{"formula": "monoclinic Th2Cr2C3(001) slab", "sg": "C2/m", "case": "no spin", "xc": "PBEsol", "surface energy [J/m^2]": 1.6}
{"formula": "triclinic CuSeO4(001) slab", "sg": "P-1", "xc": "r2SCAN+U+rVV10", "surface energy [J/m^2]": 0.3}
{"formula": "orthorhombic Y5RhSn4(115) slab", "sg": "Cmcm", "xc": "r2SCAN", "surface energy [J/m^2]": 0.9}
{"formula": "rhombohedral TiB31CN31(11-20) slab", "sg": "R3m", "xc": "r2SCAN", "surface energy [J/m^2]": 2.5}
{"formula": "rhombohedral Ba2Gd5Sb3Te4(01-15) slab", "sg": "R-3m", "xc": "r2SCAN", "surface energy [J/m^2]": 0.7}
{"formula": "monoclinic La2AcWO6Cl3(1-10) slab", "sg": "P21/m", "xc": "r2SCAN+rVV10", "surface energy [J/m^2]": 1.1}
{"formula": "monoclinic GdAg4Ir3(SO4)8(201) slab", "sg": "C2/m", "xc": "r2SCAN", "remark": "may be polar", "surface energy [J/m^2]": 0.4}
{"formula": "Sc2ZrRe3Os2", "sg": "R-3m", "case": "(40-41) surface", "xc": "r2SCAN", "surface energy [J/m^2]": 2.7}
{"formula": "tetragonal Y2Bi4O8Te(001) slab", "sg": "I4/mmm", "xc": "r2SCAN+rVV10", "surface energy [J/m^2]": 0.4}
{"formula": "Ti6IrSnO", "sg": "Pmn21", "case": "(112) surface", "xc": "PBEsol", "surface energy [J/m^2]": 2.1}
{"formula": "orthorhombic BiFeO3(101) slab", "sg": "Pcca", "xc": "r2SCAN+U", "surface energy [J/m^2]": 0.8}
{"formula": "rhombohedral ordered Ba0.25Sr0.75Te0.5Se0.5(01-15) slab", "sg": "R-3m", "xc": "r2SCAN", "surface energy [J/m^2]": 0.5}
{"formula": "tetragonal La3Al(001) slab", "sg": "I4/mmm", "xc": "PBEsol", "surface energy [J/m^2]": 0.9}
{"formula": "trigonal RaAg2GeS4(01-12) slab", "sg": "P3121", "xc": "r2SCAN+rVV10", "remark": "perhaps lowered by a distortion", "surface energy [J/m^2]": 0.6}
{"formula": "monoclinic La2TiRuO6(011) slab", "sg": "P21/c", "xc": "r2SCAN", "surface energy [J/m^2]": 1.6}
{"formula": "triclinic (SF6)(F2)", "sg": "P-1", "case": "(012) surface plane", "xc": "r2SCAN+rVV10", "surface energy [J/m^2]": 0.1}